First-principles data

## tetragonal LaLu5Os2Rh2 (P4/mmm, No. 123)
r²SCAN results
frequency of the highest optical mode at q = 0 neglecting LO–TO splitting: 167 cm⁻¹
minimum optical vibrational frequency: 27 cm⁻¹
La vibrational wavenumber (in phase with its own images): 56 cm⁻¹

## trigonal SnB2O3F2 (P31m, No. 157)
DD-RSH-CAM with spin-orbit coupling results
calculated energy by which the lowest direct gap exceeds the band gap with the DD-RSH-CAM functional: 0.21 eV

## orthorhombic CaErGa (Pnma, No. 62)
r²SCAN results
remark: 4f moments left out
magnetization M: 0.00 μ_B/atom

## tetragonal Ca6BiAsN2 (P4/mmm, No. 123)
r2SCAN+rVV10 results
formation energy ΔE_cp relative to the most competing phases: 6 meV atom⁻¹